crystal  symmetry  case  functional  remark  result
Re  P63/mmc  interstitial N at the I2 stacking fault on (0001)  RPBE on r2SCAN geometries  not checked against measurements  E_seg at the most favorable fault site, negative for attraction to the fault -0.130 eV
interstitial O near the interface of amorphous HfO2 on amorphous InGa3Zn2O8  -  4.1 Å into the amorphous HfO2 from interface 2, bonded to 2 Hf + 1 O at charge 0, bonded to 5 Hf at charge -2  HSE06  one site in one model; a metastable level; not converged with the cell's size; its depth differs with its charge; this method missed its lab check; includes rebonding  vertical CTL (-1 → -2) referenced to the VBM of a-InGa3Zn2O8 3.41 eV; ionic relaxation energy in charge state -2 after a vertical transition from charge state -1 1.98 eV; vertical CTL (-2 → -1) referenced to the VBM of a-InGa3Zn2O8 0.22 eV; ionic relaxation energy in charge state -1 after a vertical transition from charge state -2 1.21 eV; ΔQ (-1/-2) 16.9 amu^½ Å
Pt(111), with a quarter layer of O in fcc hollows (2×2)  -  C atom (in C5H4N; bonded to H and 2 C; 3.7 Å above the adsorbate-free surface's top heavy atom) of reacted pyridine (split into C5H4N (on O and Pt) and H (on Pt)), coverage 0.94 per nm²  RPBE ΔSCF on r2SCAN+rVV10 geometries  not checked against measurements; other products may be lower  core-level C 1s binding-energy shift (relative to C bonded to H and 2 C in gaseous pyridine, 1.39 and 1.39 Å from its heavy neighbours, after adding the adsorbate-free surface's work function) -1.06 eV
clean Al(111)  -  C atom (in CH3; bonded to 3 H, and to Al of the surface) of the adsorbed product of the step AlMe3 → AlMe2* + Me*, coverage 0.91 per nm²  r2SCAN on r2SCAN+rVV10 geometries  the product may have lower forms  ground-state q_Bader(C) -0.67 e; q_Bader(C) with the core hole (hole charge included) -1.37 e; Bader electrons gained by the adsorbate upon core-hole creation (overestimates the charge transfer) 0.49
thermal ALD of MoSi2 on Mo/Si-terminated tetragonal MoSi2(110) from MoH2Cp2, then Si2H6  -  doses: 10 Pa for 2 s then 100 Pa for 10 s, with 5 s purges  a mean-field microkinetic model on rev-vdW-DF2 (worse than guessing on published processes)  this model missed its lab check; the precursor already loosens a ligand as it lands; the model has no sink for the precursor's carbon, so any that stays limits growth; no growth of MoSi2, with solid C favoured; that may be false, as this functional puts deposition too far uphill  net Mo GPC at 200 °C 0.00 atoms/nm²; net Si GPC at 200 °C 0.00 atoms/nm²; net Mo GPC at 300 °C 0.00 atoms/nm²; net Si GPC at 300 °C 0.00 atoms/nm²; net Mo GPC at 400 °C 0.00 atoms/nm²; net Si GPC at 400 °C 0.00 atoms/nm²
amorphous 5:1:6 indium-gallium-zinc oxide  -  In atom (neighbours O at 2.08, 2.13, 2.17 and 2.27 Å; H at 2.00 Å; nearest metal Zn at 3.01 Å; 2.0 Å from the defect) at an O vacancy holding one H (charge 0; as H on metal; the missing O was bonded to 2 In and 2 Zn; nearest metals In at 1.7 Å, In at 2.1 Å, Zn at 2.5 Å, Zn at 2.7 Å and Zn at 2.9 Å)  LAK on r2SCAN geometries  not checked against measurements; a learned potential made the glass; it may ionize in a larger cell; the isotropic part lacks core polarization; this form is never the stable one in HSE06  ¹¹⁵In isotropic hyperfine coupling constant 301 MHz; ¹¹⁵In hyperfine coupling tensor principal component (smallest in magnitude) 272 MHz; middle eigenvalue of the In-115 hyperfine matrix (ordered by magnitude) 275 MHz; ¹¹⁵In HFCC (largest-magnitude principal component) 356 MHz
Ag diffusion along the coincidence interface of Cu(111) with Al-terminated α-Al2O3(0001)  -  matched at 13:4 surface cells, rotated by 13.9°, Al2O3 strained by -4.2% and -4.2%  r2SCAN  this method missed its lab check; an idealized interface; metastable, as the host can rebuild around the defect; the cell's two interfaces act on each other across the thin layer  E_seg relative to the most stable bulk Cu site (negative = bound) -0.66 eV
gaseous Hf(NMe2)3(OAc)  -  name: (acetato)tris(dimethylamido)hafnium  ωB97X-D3(BJ)  -  Hf partial atomic charge (Hirshfeld) 0.71 e; minimum q_Hirshfeld among the NMe₂ ligands -0.18 e; max. Hirshfeld charge per NMe₂ ligand -0.15 e; summed Hirshfeld atomic charges of the acetate ligand -0.20 e